First-principles data

A Si dangling bond (backed by three Si, a centre of the Pb family) near the interface of HfO2/SiO2 bilayer on Si(110) (0.6 Å deep in Si, interface 4, bottom Si(110)/SiO2 interface) was studied in HSE06 (remark: one site in one model; shallow levels aren't counted), where its preferred charge state for a Fermi level at the Si valence-band edge equals 1 e and its equilibrium defect charge for the Fermi level at EC of Si equals -1 e. Within HISS, an O vacancy near the interface of ZrO2 on SiO2 on Si(001) (1.8 Å from the second SiO2/ZrO2 interface, numbered 3, into amorphous ZrO2, 3 Zr bonded) (remark: one site in one model; shallow levels aren't counted; a lower structure may be missing) is found to have a preferred charge state for a Fermi level at the Si valence-band edge of 2 e and an equilibrium defect charge for the Fermi level at EC of Si of 1 e. platinum substituting for silicon with added hydrogen close to the interface between SiO2 and Si(001) (at a depth of 3.6 Å in the Si from interface 1) was studied in HSE06 (remark: one site in one model; shallow levels aren't counted), where its preferred charge state for a Fermi level at the Si valence-band edge equals 1 e and its equilibrium defect charge for the Fermi level at EC of Si equals -1 e. Within HSE06, a V_Si–H complex near the interface of Si2N2O on Si(001) (at a depth of 3.5 Å in the Si from interface 1) (remark: one site in one model; shallow levels aren't counted; a broken-symmetry spin state) is found to have a preferred charge state for a Fermi level at the Si valence-band edge of 1 e and an equilibrium defect charge for the Fermi level at EC of Si of -2 e. Within HISS, a missing Si atom close to the Si3N4/Si(111) heterointerface (0.7 Å from interface 1 into the Si, bonds to 1 N and 3 Si) (remark: one site in one model; shallow levels aren't counted; a nearby site is lower; a lower state of another sort isn't counted; the defect moves or rebonds away from this site; includes a wider rearrangement of the stack) is found to have a preferred charge state for a Fermi level at the Si valence-band edge of 2 e and an equilibrium defect charge for the Fermi level at EC of Si of -1 e. Within r2SCAN, an O vacancy with added F near the interface of Si4O5N2 on Si(001) (0.6 Å into the amorphous Si4O5N2 from interface 1) (remark: one site in one model; shallow levels aren't counted) is found to have a preferred charge state for a Fermi level at the Si valence-band edge of 1 e and an equilibrium defect charge for the Fermi level at EC of Si of -1 e. Within HISS, an O vacancy near the interface of Al2O3 on Si(001) (5.3 Å into the amorphous Al2O3 from interface 2, the lower (001) face of Si against Al2O3, at a site bonded to 3 Al) (remark: one site in one model; shallow levels aren't counted; includes a wider rearrangement of the stack; a lower structure may be missing) is found to have a preferred charge state for a Fermi level at the Si valence-band edge of 2 e and an equilibrium defect charge for the Fermi level at EC of Si of 0.00 e. a substitutional As at the Si dangling-bond position (2 Si + 1 O back bonds) near HfO2/Si(001) (interface 1 (HfO2 on the upper Si(001) face), 0.5 Å into the Si) was studied in r2SCAN (remark: one site in one model; shallow levels aren't counted), where its preferred charge state for a Fermi level at the Si valence-band edge equals 0.00 e and its equilibrium defect charge for the Fermi level at EC of Si equals -2 e.